Calculations on IrGe [P2_13] with PET-MAD-S 1.6 (machine-learned potential) yield a lowest optical-branch frequency at the BZ center (negative for an imaginary mode) of 90.19 cm-1. With r2SCAN+rVV10, we obtain for SnGeS2 [Pm] a ΔH_f of -0.42 eV per atom.